Task: estimate the GGA-PBEsol result for Mo2N4TaW [No. 38].
Answer: electronic density of states near the Fermi level (within about 0.2 eV) 0.433 states/eV per atom, Voigt–Reuss–Hill shear modulus 191.1 GPa, VRH-averaged elastic modulus E 490.4 GPa, Voigt-Reuss-Hill Poisson ratio ν_VRH 0.283, isotropic aggregate V_P 7.090 km s⁻¹ and shear sound speed (polycrystalline) 3.901 km s⁻¹